Formula & Symmetry & System & Theory & Remark & Result \\
\hline
IrSe$_2$ & Pnma & Nb replacing Ir ($\mathrm{Nb_{Ir}}$) (site 2 of 2), 1 in 16 & PBEsol & - & D(E) averaged from about 0.4 eV below to about 0.4 eV above E$_F$ 0.278 states/eV per atom \\
NiAl$_3$ & Pnma & - & BEEF-vdW & - & D(E) averaged from about 0.4 eV below to about 0.4 eV above E$_F$ 0.288 states/eV per atom \\
In$_3$SbSe$_2$ & I4/mmm & - & r²SCAN+SOC & doubtful & D(E) averaged from about 0.4 eV below to about 0.4 eV above E$_F$ 0.275 states/eV per atom \\
Au$_2$Ga$_2$Sb & P6$_3$/mmc & neutral antisite Sb on the Au sublattice ($\mathrm{Sb_{Au}}$), 30-atom cell & HISS & - & D(E) averaged from about 0.4 eV below to about 0.4 eV above E$_F$ 0.293 states/eV per atom \\
Rh$_5$GaS$_8$ & F222 & - & PBEsol & - & D(E) averaged from about 0.4 eV below to about 0.4 eV above E$_F$ 0.409 states/eV per atom \\
Mg$_4$Au$_3$Ga & P4/mmm & - & HSE06 & - & D(E) averaged from about 0.4 eV below to about 0.4 eV above E$_F$ 0.239 states/eV per atom \\
Ba3Pt4Sn4 & I-42m & Sr substituting for Ba, 1 in 9 & r²SCAN & - & D(E) averaged from about 0.4 eV below to about 0.4 eV above E$_F$ 0.581 states/eV per atom \\
Ca$_2$Au$_3$Zn$_6$ & P31m & neutral Au self-interstitial ($\mathrm{Au_{i}}$), 33-atom cell & v2-sregTM & - & D(E) averaged from about 0.4 eV below to about 0.4 eV above E$_F$ 0.390 states/eV per atom \\
W$_3$CrCN$_3$ & P3m1 & neutral N self-interstitial ($\mathrm{N_{i}}$), 32-atom cell & r²SCAN & - & D(E) averaged from about 0.4 eV below to about 0.4 eV above E$_F$ 0.436 states/eV per atom \\
PuPd$_5$Al$_2$ & C2/m & - & HSE06 & - & D(E) averaged from about 0.4 eV below to about 0.4 eV above E$_F$ 0.210 states/eV per atom; maximum atom-resolved spin moment 4.757 μB \\
Sc8As3Te4S & R-3m & neutral As vacancy, 32-atom cell & optB88-vdW & - & D(E) averaged from about 0.4 eV below to about 0.4 eV above E$_F$ 0.582 states/eV per atom \\
MgPt$_5$Ga & P4/mmm & - & r²SCAN & - & D(E) averaged from about 0.4 eV below to about 0.4 eV above E$_F$ 0.706 states/eV per atom \\
IrPt$_2$Ni$_3$Al$_6$ & P4mm & neutral antisite Ir on the Ni sublattice ($\mathrm{Ir_{Ni}}$) (next to 8 Al), 48-atom cell & rev-vdW-DF2 & - & D(E) averaged from about 0.4 eV below to about 0.4 eV above E$_F$ 0.372 states/eV per atom \\
Ti4Ta3NbC8 & P-1 & neutral Ti vacancy (site 2 of 2), 32-atom cell & PBEsol & - & D(E) averaged from about 0.4 eV below to about 0.4 eV above E$_F$ 0.258 states/eV per atom \\
La$_5$Cu$_2$Bi & I4/mcm & - & LDA & - & D(E) averaged from about 0.4 eV below to about 0.4 eV above E$_F$ 1.203 states/eV per atom \\
ordered Ge$_{1.5}$Si$_{1.5}$C & Pmm2 & neutral vacant Si site ($\mathrm{Va_{Si}}$) (site 2 of 3), 32-atom cell & TM & - & D(E) averaged from about 0.4 eV below to about 0.4 eV above E$_F$ 0.145 states/eV per atom \\